Calculated properties

## LiCa₂N₈ in P4/mmm, No. 123
G0W0 from r2SCAN results
narrowing of the bands at the Fermi level by G0W0 from r2SCAN: 5 %
occupied bandwidth by G0W0 from r2SCAN: 2.07 eV
quasiparticle weight Z at the Fermi level by G0W0 from r2SCAN: 0.60

## ZnAl4 in I4/m
r²SCAN results
density: 3.65 g/cm³
energy above competing phases: 31 meV/atom
cohesive energy: 3.14 eV/atom
states at Fermi level: 0.35 per eV per atom

## CsAgCuVTe₄ in Ama2, No. 40
r2SCAN+rVV10 results
volume: 32.4 Å³/atom

## MgZn4InAlO8 in Pm, temperature: 300, carriers: electrons, doping: 19
r²SCAN results
longitudinal modulus, as AMSET was given it: 233 GPa

## gallium oxide in Ia-3, No. 206
HSEsol results
calculated band gap: 4.46 eV
experiment: Ga2O3 (β, monoclinic): band gap = 4.8 eV (approximate)

## Cs₆PdTa₄Cl₄F₂₄ in P-1, No. 2
HSE results
calculated band gap: 3.45 eV

## BaPbS₃ in Pnma, No. 62, (112) face
r²SCAN results
work function: 4.65 eV

## NaTi2BrCl8 in P21/m, temperature: 300
r2SCAN+U+rVV10 results
lattice thermal conductivity in its best direction at 300 K by the Boltzmann equation in r2SCAN+U: 0.77 W/(m K)
mean lattice thermal conductivity with one isotope of each element at 300 K by the Boltzmann equation in r2SCAN+U: 0.60 W/(m K)
share of the heat-carrying phonons' scattering that is by four-phonon collisions at 300 K by the Boltzmann equation in r2SCAN+U: 21.2 %
free path beyond which half of the heat is carried at 300 K by the Boltzmann equation in r2SCAN+U: 5.0 nm
lattice thermal conductivity along a at 300 K by the Boltzmann equation in r2SCAN+U: 0.52 W/(m K)
lattice thermal conductivity along b at 300 K by the Boltzmann equation in r2SCAN+U: 0.77 W/(m K)

## Sc4Ga4Ti8TaNb3Sb4O48 in Cm
HSE results
calculated least direct gap: 3.98 eV

## Na₅Ca₂N in R-3m, No. 166
GGA-PBEsol results
phonon-limited resistivity at 300 K: 5.9 μΩ cm

## Ag₅Mn₄Ga₅CrTe₁₅ in Cm, No. 8, temperature: 300
r²SCAN results
remark: without scattering by spins
lattice thermal conductivity in its best direction at 300 K by the Boltzmann equation in r2SCAN: 1.14 W/(m K)
mean lattice thermal conductivity with one isotope of each element at 300 K by the Boltzmann equation in r2SCAN: 1.03 W/(m K)
lattice thermal conductivity along a at 300 K by the Boltzmann equation in r2SCAN: 0.94 W/(m K)
lattice thermal conductivity along b at 300 K by the Boltzmann equation in r2SCAN: 1.05 W/(m K)
lattice thermal conductivity along c at 300 K by the Boltzmann equation in r2SCAN: 1.11 W/(m K)

## Ba₄Zn₃Ga₅ in P-6m2, No. 187
r²SCAN results
formation energy: -0.43 eV/atom

## Mn₂Al₁₅C₈ in P2/c, No. 13
r²SCAN results
volume: 12.5 Å³/atom

## CaTaS₃ in Pnma, No. 62
r2SCAN, from the Fermi surface results
mean plasma frequency: 1.91 eV

## NbRhGe in P-62m
r2SCAN+rVV10 results
net magnetic moment: 0.00 μB/atom

## LiGe₃N₄ in Pbca, No. 61, gap: G0W0, wavelength: 193, period: 100, width: 30, height: 150
Meep, on r2SCAN+rVV10 with the gap of G0W0 from r2SCAN results
wire-grid extinction ratio at 193 nm: 28.1 dB
wire-grid transmittance at 193 nm: 21 %

## magnesium iron hydride in Fm-3m, No. 225
r²SCAN results
formation energy: -0.32 eV/atom
experiment: formation enthalpy = -232.2 kJ/mol

## Hf₂ZrB₄N in R-3m, No. 166, spin-orbit: if heavy
the Boltzmann equation for a metal (r2SCAN, scaled by Ziman's formula, with PBEsol's spin-orbit correction) results
phonon-limited resistivity at 77 K by Ziman's formula in r2SCAN, with any correction for spin-orbit coupling: 1.09 μΩ cm

## NaGeB₃ in Pnnm, No. 58
DD-r2SCANH with spin-orbit coupling results
calculated band gap: 3.34 eV

## LiAuGa₂Te₄ in I-42m, No. 121
r2SCAN+rVV10 results
net magnetic moment: 0.00 μB/atom

## PbPtS in P2₁3, No. 198
HSE results
calculated band gap: 0.42 eV

## Sc₂In₈O₁₁ in I4/m, No. 87, temperature: 900, bands: hse06, carriers: electrons, doping: 19
AMSET without the carriers' screening of phonons (r2SCAN's bands fitted to HSE06's, with spin-orbit coupling) results
mobility of electrons at 900 K by AMSET: 21 cm²/(V s)
mobility of electrons at 900 K by AMSET along the second-best axis: 16 cm²/(V s)
share of polar phonons in the pure crystal's scattering of electrons at 900 K: 96 %
rate at which polar phonons scatter electrons in the pure crystal at 900 K: 268.3 per ps
mobility with 10¹⁹ electrons per cm³ at 900 K by AMSET: 18 cm²/(V s)
conductivity with 10¹⁹ electrons per cm³ at 900 K by AMSET: 30 S/cm

## CdPd₁₅Pt₁₈Se₃₀ in P-43m, No. 215
r²SCAN results
volume: 19.4 Å³/atom

## SiC₃ in Pnma, No. 62
r²SCAN results
density: 1.62 g/cm³
cohesive energy: 6.27 eV/atom